DFT results

- FeCo4Ni4 (I4/mmm), (301) surface: PET-MAD, on structures that it relaxed and DFT didn't (remark: on (301), next to Co, Fe and Ni) energy of CO's fragments side by side by a learned potential, which relaxed the structures -1.79 eV